First-principles data

Compound & Case & Theory & Clamped-ion piezoelectric constant e33 [C/m²] & Internal-strain part of the piezoelectric constant e33 [C/m²] & Clamped-ion elastic constant C33 [GPa] \\
\hline
barium-doped HfO$_{2}$ in the polar Pca2_1 phase, Ba on 6.25% of cation sites with compensating V_O on 3.12% of O sites & one Hf$_{30}$Ba$_{2}$O$_{62}$ quasi-random supercell as a single-domain (111) film, equibiaxial strain of 0%, Voigt axes set with 1 on the long axis and 3 on the polarization vector counted from the fluorite structure & r²SCAN+rVV10 & 0.53 & -2.04 & 421 \\